Computed values

compound; functional; remark; barrier to pass through the sheet from where it lands [eV]
individual Ir atom on a free-standing 1H-MoS2 membrane with a single-atom Mo vacancy; r²SCAN+rVV10; "not checked against measurements; the atom falls into the opening, which then holds it; a hop in from further out wasn't calculated; leaving the opening costs more"; 0.00